{"compound": "hydroxylated α-Al2O3(1-102), with 4.1 terminal OH and 4.1 bridging OH per nm², after replacing 5.8 OH per nm² by Br", "system": "1.22 nm² surface cell", "method": "r²SCAN+rVV10", "remark": "a rebuilt layer, which a real surface needn't reach; from a provisional projection; the starting surface has a lower form", "mean Br-Al ICOHP for added Br bonded to 2 Al [eV]": -3.96, "avg. Br-Al bond order from ICOBI, added Br on 2 Al": 0.51}